Computed values

InSbSe [Pm], Cl-on-Se substitution, site 1b at 0.08 0.5 0.81, in the growth that favours it most; r2SCAN+rVV10 with HSE06 band edges; defect formation enthalpy with the Fermi energy at midgap 0.84 eV
Cu10Te4S13 [Cm], Cl-on-S substitution, site 4b at 0.37 0.37 0.52, in the growth that favours it most; r2SCAN with HSE06 band edges (remark: further charges may be stable); defect formation enthalpy with the Fermi energy at midgap 0.79 eV